{"compound": "trigonal NbLiO3", "system": "point defect In_{Nb}", "method": "DD-RSH-CAM", "remark": "a charge may not be stable", "zero phonon line (electron capture at charge -1) [eV]": 4.04, "relaxation energy (electron capture at charge -1) [eV]": 1.80, "mean phonon energy (electron capture at charge -1) [meV]": 54, "lower bound on the Huang Rhys factor (electron capture at charge -1)": 33.5, "classical barrier to nonradiative capture (electron capture at charge -1) [eV]": 0.70, "emission peak if radiative (electron capture at charge -1) [eV]": 2.24}
{"compound": "gaseous Rh(CO)(CNMe)", "system": "name: carbonyl(methyl isocyanide)rhodium", "method": "ωB97M-V//ωB97X-D3(BJ)", "change in the anion's energy on relaxing from the neutral's geometry [eV]": -0.60}
{"compound": "H-covered Si(110) with one adatom bound to each topmost Si", "system": "etch step (*Si)(*SiH)SiF2 + HF(g) → (*Si)SiF3 + *SiH2 (HF breaking the Si-Si chain bond; once the site has reacted with 1 HF), cell area 1.25 nm²", "method": "HSE06-D3(BJ)//r²SCAN+rVV10 with a ωB97M-V cluster correction", "remark": "r2SCAN+rVV10 missed its lab check on barriers", "activation barrier (from the adsorbed state) [eV]": 1.47, "transition-state energy (relative to the separated reactants) [eV]": 1.23, "reverse barrier [eV]": 1.93}
{"compound": "pristine NiAl (110) facet", "system": "P atom (bonded to 3 Cl, and to Ni of the surface) of intact adsorbed PCl3, coverage 1.08 × 10¹⁴ cm⁻²", "method": "RPBE ΔSCF on r²SCAN+rVV10 geometries", "remark": "not checked against measurements; at best metastable, as a reacted form is lower", "core-level P 2p3/2 binding-energy shift (relative to P bonded to 3 Cl in gaseous PCl3, after adding the adsorbate-free surface's work function) [eV]": -2.99}